Calculated properties

GaSb(001) covered by Y3Au2 / r²SCAN with HSE06 band edges (remark: this method failed its lab check) / Schottky barrier height for electrons 0.30 eV / Schottky barrier height for holes 0.24 eV
ScZn on SiGe(001) / r²SCAN with HSE06 band edges (remark: this method failed its lab check) / Schottky barrier height for electrons 0.28 eV / Schottky barrier height for holes 0.75 eV
PrMg(110) (Pm-3m)/BaTiO3(11-20) (R3m) interface / r²SCAN+rVV10 with HSE06 band edges (remark: this method failed a lab check: a barrier's change between two metals on one substrate; 4f levels left out) / Schottky barrier height for electrons 0.24 eV / Schottky barrier height for holes 3.42 eV
LaRh(001) (Cmcm)/Cu2GeSe3(010) (Cc) interface / r²SCAN+rVV10 with HSE06 band edges (remark: this method failed a lab check: a barrier's change between two metals on one substrate) / Schottky barrier height for electrons -0.14 eV / Schottky barrier height for holes 0.62 eV
ZnTe(110) covered by NiZn / r²SCAN with HSE06 band edges (remark: this method failed its lab check) / Schottky barrier height for electrons 1.16 eV / Schottky barrier height for holes 0.80 eV
Ni(111) coating on scheelite-structured PbWO4(001) / r²SCAN+rVV10 with HSE06 band edges / Schottky barrier height for electrons 1.59 eV
4H-SiC(0001) covered by Pt3Zn / r²SCAN with HSE06 band edges (remark: this method failed its lab check) / Schottky barrier height for electrons 1.85 eV / Schottky barrier height for holes 1.29 eV
a-Be0.7Y0.3O1.15 on top of monolayer MoS2 / r²SCAN with hybrid band edges (remark: a learned potential made the glass; this method failed its lab check) / conduction band offset (CBO, Be0.7Y0.3O1.15 relative to MoS2) 3.649 eV / valence band offset (VBO, barrier for holes) 1.206 eV
Ti(0001) coating on wolframite-structured InTaO4(010) / r²SCAN+rVV10 with HSE06 band edges / Schottky barrier height for electrons 1.25 eV
AlTi4N3(0001) (P63/mmc)/LaNbO4(22-1) (C2/c) interface / r²SCAN+rVV10 with HSE06 band edges (remark: this method failed a lab check: a barrier's change between two metals on one substrate) / Schottky barrier height for electrons 1.17 eV / Schottky barrier height for holes 4.10 eV
Ni3Si(111) (Pm-3m)/AgLaOS(102) (P4/nmm) interface / r²SCAN+rVV10 with HSE06 band edges (remark: this method failed a lab check: a barrier's change between two metals on one substrate) / Schottky barrier height for electrons 1.11 eV / Schottky barrier height for holes 1.28 eV
Ni2Ge(101) (Pnma)/CuRhO2(10-14) (R-3m) interface / r²SCAN+rVV10 with HSE06 band edges (remark: this method failed a lab check: a barrier's change between two metals on one substrate) / Schottky barrier height for electrons 1.33 eV / Schottky barrier height for holes 0.96 eV
MoSi2(001) (I4/mmm)/SiO2(01-11) (P3221) interface / r²SCAN+rVV10 with HSE06 band edges (remark: this method failed a lab check: a barrier's change between two metals on one substrate) / Schottky barrier height for electrons 3.28 eV / Schottky barrier height for holes 4.58 eV
TiAlN2(001) (P4/mmm) [rock salt (100)]/HfZrO4(110) (P-1) [baddeleyite (110)] interface / r²SCAN+rVV10 with HSE06 band edges (remark: this method failed a lab check: a barrier's change between two metals on one substrate) / Schottky barrier height for electrons 0.82 eV / Schottky barrier height for holes 4.55 eV
Ti2GaN(0001) (P63/mmc)/BP(110) (F-43m) interface / r²SCAN+rVV10 with HSE06 band edges (remark: this method failed a lab check: a barrier's change between two metals on one substrate) / Schottky barrier height for electrons 1.13 eV / Schottky barrier height for holes 0.82 eV
amorphous Ga0.6Ti0.4O1.7 on GaN / r²SCAN with hybrid band edges (remark: a learned potential made the glass; this method failed a lab check: barrier for electrons) / conduction band offset (CBO, Ga0.6Ti0.4O1.7 relative to GaN) 1.248 eV
Tl(0001) coating on scheelite-structured LiYF4(112) / r²SCAN+rVV10 with HSE06 band edges / Schottky barrier height for electrons 3.44 eV
AlAs(110) covered by CoAl / r²SCAN with HSE06 band edges (remark: this method failed a lab check: a barrier's change between two contacts on one III–V crystal; this method failed a lab check: a barrier's change between two nitrides or other such compounds on Si or Ge) / Schottky barrier height for electrons 0.59 eV / Schottky barrier height for holes 1.41 eV
monolayer WSi2N4 contacted by TaSe2 / r²SCAN+rVV10 with HSE06 band edges (remark: this method failed a lab check: a barrier's change between two contacts, against spectra) / Schottky barrier height for electrons 2.321 eV / Schottky barrier height for holes 0.374 eV
CdZnTe2(110) covered by In / r²SCAN with HSE06 band edges (remark: this method failed a lab check: a barrier's change between two contacts on one III–V crystal; this method failed a lab check: a barrier's change between two nitrides or other such compounds on Si or Ge) / Schottky barrier height for electrons 0.49 eV / Schottky barrier height for holes 0.99 eV
Pd(110) (Fm-3m)/AlGaAs2(100) (P-4m2) [zincblende (110)] interface / r²SCAN+rVV10 with HSE06 band edges (remark: this method failed a lab check: a barrier's change between two metals on one substrate) / Schottky barrier height for electrons 0.96 eV / Schottky barrier height for holes 0.79 eV
Pt_Ti at the Ti5Si3(10-11)/Si(001) interface, at a coverage of 1.69 × 10¹⁴ atoms cm⁻² / HSE (remark: another sort of site lies lower; a nearly equal site gives another shift; an idealized interface; the same calculation in r2SCAN failed its lab check) / n-type SBH 0.56 eV / p-type SBH 0.59 eV
CuSe2 on SiGe(110) / r²SCAN with HSE06 band edges (remark: this method failed its lab check) / Schottky barrier height for electrons 0.35 eV / Schottky barrier height for holes 0.69 eV
diamond(001) covered by YTe / r²SCAN with HSE06 band edges (remark: this method failed its lab check) / Schottky barrier height for electrons 4.10 eV / Schottky barrier height for holes 1.20 eV
GaN(000-1) covered by NbIr3 / r²SCAN with HSE06 band edges (remark: this method failed its lab check) / Schottky barrier height for electrons 2.19 eV / Schottky barrier height for holes 0.96 eV
TiN(001) contact to Si(001) with phosphorus substituted for silicon at the interface, at a coverage of 1.35 × 10¹⁴ atoms cm⁻² / HSE (remark: an idealized interface; the same calculation in r2SCAN failed its lab check) / n-type SBH 0.35 eV / p-type SBH 0.80 eV
PrMg(110) (Pm-3m)/Sr2GeSe4(100) (Ama2) interface / r²SCAN+rVV10 with HSE06 band edges (remark: this method failed a lab check: a barrier's change between two metals on one substrate; 4f levels left out) / Schottky barrier height for electrons 0.68 eV / Schottky barrier height for holes 1.95 eV
O-terminated diamond(111) covered by Al / r²SCAN with HSE06 band edges (remark: this method failed its lab check) / Schottky barrier height for electrons 2.33 eV / Schottky barrier height for holes 2.96 eV
Cd2SeTe(001) covered by Hf / r²SCAN with HSE06 band edges (remark: this method failed a lab check: a barrier's change between two contacts on one III–V crystal; this method failed a lab check: a barrier's change between two nitrides or other such compounds on Si or Ge) / Schottky barrier height for electrons -0.05 eV / Schottky barrier height for holes 1.15 eV
Ti(0001) on PbF2(110) (fluorite structure) / r²SCAN+rVV10 with HSE06 band edges (remark: the interface didn't stay intact) / Schottky barrier height for electrons 2.23 eV
N-terminated diamond(001) covered by CoSi / r²SCAN with HSE06 band edges (remark: this method failed its lab check) / Schottky barrier height for electrons 3.06 eV / Schottky barrier height for holes 2.23 eV
a-Si0.6Be0.4O1.6 on top of 4H-SiC / r²SCAN with hybrid band edges (remark: a learned potential made the glass; this method failed a lab check: barrier for electrons) / conduction band offset (CBO, Si0.6Be0.4O1.6 relative to 4H-SiC) 2.49 eV